Calculated properties

Task: estimate the LAK on r2SCAN geometries result for an O atom (bonded to 2 In and 1 Ga; to 3 In and 1 Ga without the defect; 2.70 Å from the defect) at an O vacancy holding two H (charge 0; as two H on metals; the missing O was bonded to 3 In; nearest metals In at 1.9 Å, In at 2.1 Å, In at 2.3 Å, In at 3.1 Å and Ga at 3.4 Å) in amorphous InGaZnO_x (In/Ga/Zn molar ratio 2/1/1) (remark: such values missed their lab check; a learned potential made the glass).
Answer: nuclear quadrupole coupling constant C_Q of ¹⁷O 3.47 MHz